{"compound": "low-density a-InGaZnO₄ model with ρ = 4.75 g·cm⁻³", "system": "O atom (bonded to 2 In and 1 Zn; to 2 In, 1 Ga and 1 Zn without the defect; 3.28 Å from the defect) at interstitial H (charge +1; as a hydroxyl; nearest metals In at 2.6 Å, In at 2.6 Å, Zn at 2.8 Å, In at 2.8 Å and Zn at 3.0 Å)", "method": "r2SCAN", "remark": "not checked against measurements; a learned potential made the glass; without the cell's charged background, about 0.2 eV higher per unit of positive charge; with the core hole its sign may differ", "O 1s BE shift (initial state only) vs. mean O BE of the defect-free film [eV]": 0.19, "initial-state chemical shift of the O 1s XPS binding energy from the same atom's defect-free value [eV]": -0.42}
{"compound": "amorphous Ga-Zn oxide (Ga:Zn = 1:1)", "system": "O atom (bonded to 2 Ga and 2 Zn; 3.84 Å from the defect) at interstitial H (charge +1; as a hydroxyl; nearest metals Ga at 2.2 Å, Zn at 2.4 Å, Zn at 2.5 Å, Zn at 2.6 Å and Ga at 2.7 Å)", "method": "r2SCAN", "remark": "not checked against measurements; a learned potential made the glass; without the cell's charged background, about 0.2 eV higher per unit of positive charge; with the core hole its sign may differ", "O 1s BE shift (initial state only) vs. mean O BE of the defect-free film [eV]": 1.00, "initial-state chemical shift of the O 1s XPS binding energy from the same atom's defect-free value [eV]": 0.30}